Simulation summary

According to r2SCAN+rVV10, the etch step (*O)SiF3 + ClF3(g) → *OClF2 + SiF4(g) (ClF3 breaking the last Si-O back bond; once the site has reacted with 2 HF) on amorphous SiO$_{2}$ with a surface F coverage of 4.1 nm⁻² (at the Si that starts bonded to F at 1.56, F at 1.57, F at 1.57 and O at 1.60 Å, whose 1.60 Å bond breaks, 1.45 nm² cell) (remark: one patch of a glass that a learned potential made; one site of one small amorphous model; the surface is metastable, as it has a lower form) has a Si-F distance at the transition state (a bond that the reaction forms) of 1.67 Å, a O-Cl distance at the transition state (a bond that the reaction forms) of 2.06 Å, a fluorine–chlorine separation in the transition state for the bond that breaks of 2.21 Å and a silicon–oxygen separation in the transition state for the bond that breaks of 1.86 Å.